First-principles data

Calculations on the product complex of the gas-phase silylation CoCp2 + SiH4 → Co(SiH3)Cp + CpH (doublet spin state) with PBE0-D3(BJ)//ωB97X-D3(BJ) (remark: not checked against measurements) yield an enthalpy minus the summed enthalpies of the isolated reactants, all at 298 K of 37.7 kJ mol⁻¹.